Computed values

[PBE+D3(BJ)] KHP2O6 [R32]: calculated Eg^dir = 0.266 eV
[HSE06 hybrid DFT] GeSi2O6 [C222]: calculated Eg^dir = 6.593 eV